ωB97M-V//ωB97X-D3(BJ) run on the gas-phase dissociative electron attachment e⁻ + GeF(dmamp) → Ge(dmamp)⁻ (rearranged) + F, dmamp: 1-dimethylamino-2-methyl-2-propoxo (remark: not checked against measurements) finished: thermodynamic threshold energy at 0 K = 5.65 eV
ωB97M-V//ωB97X-D3(BJ) run on the gas-phase dissociative electron attachment e⁻ + Zr(OMe)4(CO) → Zr(OMe)3(CO)⁻ + OCH3 (remark: not checked against measurements) finished: thermodynamic threshold energy at 0 K = 3.59 eV
ωB97M-V//ωB97X-D3(BJ) run on dipolar dissociation (DD) channel e⁻ + SbS2 → S⁻ + [SbS]⁺ + e⁻ (gas phase) (remark: not checked against measurements) finished: thermodynamic threshold energy at 0 K = 7.95 eV
PBE0-D3(BJ)//ωB97X-D3(BJ) run on dissociative attachment process e + TiOBr → Br + TiO⁻ in the gas phase (remark: not checked against measurements) finished: thermodynamic threshold energy at 0 K = 2.89 eV
PBE0-D3(BJ)//ωB97X-D3(BJ) run on gas-phase dissociative electron attachment e⁻ + AlPhCl2 → AlCl2⁻ + Ph (remark: not checked against measurements) finished: thermodynamic threshold energy at 0 K = 1.64 eV
B2GP-PLYP-D3(BJ)//ωB97X-D3(BJ) run on CoCl2⁺ + AsH3 + 2e⁻ channel in electron ionization of gas-phase CoCl2(AsH3) (remark: not checked against measurements) finished: thermodynamic threshold energy at 0 K = 11.19 eV
CCSD(T)//ωB97X-D3(BJ) run on the gas-phase dissociative ionization e⁻ + AlMe(OtBu) → Al(OtBu) + CH3⁺ + 2 e⁻ (remark: not checked against measurements) finished: thermodynamic threshold energy at 0 K = 11.13 eV
PBE0-D3(BJ)//ωB97X-D3(BJ) run on gas-phase dissociative electron attachment e⁻ + Mo(EtCp)2H2 → Mo(EtCp)2H + H⁻ (remark: not checked against measurements) finished: thermodynamic threshold energy at 0 K = 2.11 eV
PBE0-D3(BJ)//ωB97X-D3(BJ) run on SiCl⁻ + CF3 channel of dissociative attachment to Si(CF3)Cl in the gas phase (remark: not checked against measurements) finished: thermodynamic threshold energy at 0 K = 1.44 eV
CCSD(T)//ωB97X-D3(BJ) run on reaction SeH(CF3)(g) + e⁻ → SeH(g) + CF3⁻(g) (remark: not checked against measurements) finished: thermodynamic threshold energy at 0 K = 0.95 eV
r2SCAN-D4//ωB97X-D3(BJ) run on dissociative attachment process e + NbFCl → F + NbCl⁻ in the gas phase (remark: not checked against measurements; a ground state's spin is unsure) finished: thermodynamic threshold energy at 0 K = 5.25 eV
B2GP-PLYP-D3(BJ)//ωB97X-D3(BJ) run on HfClBr⁺ formation from gas-phase HfCl2Br (e⁻ + HfCl2Br → HfClBr⁺ + Cl + 2e⁻) (remark: not checked against measurements) finished: thermodynamic threshold energy at 0 K = 12.60 eV